Li2CdSn (space group F-43m) by r²SCAN with spin–orbit coupling (remark: The undoped crystal's own electrons and holes change the coefficient by 10 μV/K or more up to 10²⁰ per cm³ at 300 K, up to 10²⁰ at 600 K and up to 10²⁰ at 900 K, and the second set's often at heavier doping and lower temperature too. Those values hang on the overlap, and on giving electrons and holes the same relaxation time. r2SCAN can close a real gap. HSE06 gives these bands no gap) => undoped Seebeck coefficient with scattering by density of states (300 K) 65 μV/K, undoped Seebeck coefficient with scattering by density of states (600 K) 84 μV/K, undoped Seebeck coefficient with scattering by density of states (900 K) 85 μV/K